First-principles data

Within revPBE, Hf2 Mn4 V1 W1 (space group R-3m, #166) (on the lattice of Ti2VWMn4) is found to have a density of states within about 0.2 eV of the Fermi energy of 0.585 states/eV per atom. Ca1 S4 Zn3 (space group P3m1, #156) was studied in HSE06@PBE, where its calculated Eg equals 3.13 eV. Within AM05, Hg6 S1 Se5 (space group P3m1, #156) is found to have a formation energy per atom of -0.33 eV per atom. Within optB88-vdW, ordered Mg0.5Zn0.5O (space group P-4m2, #115) is found to have a volume of 12.2 Å^3/atom. Within PET-OMAD-S+D3(BJ) (machine-learned potential), Ga1 Li1 S2 (space group Pca21, #29) is found to have a B0 of 45 GPa. Within revPBE, B4 Mn1 (space group Pnnm, #58) (spins ferromagnetic) is found to have a calculated Eg of 0.00 eV. hexagonal close-packed Zr (-1.2% biaxial strain in the (0001) plane) was studied in GGA-PBEsol, where its lattice constant a equals 3.147 Å, its unit-cell parameter c equals 5.174 Å, its calculated density equals 6.828 g/cm³, its mean nearest-neighbour distance equals 3.147 Å, its minimum distance from Zr to its nearest neighbors equals 3.147 Å and its first-shell Zr bond distance (max.) equals 3.161 Å. Experimentally, unstrained Zr (hexagonal, P63/mmc) has a = 3.23 Å. Experimentally, unstrained Zr (α, hcp, P63/mmc) has a density of 6.5 g/cm³ (298 K). Within GGA-PBEsol, H2 In1 K1 O2 (space group C2, #5) (remark: without LO-TO splitting) is found to have a highest Γ-point phonon frequency of 3348 cm-1.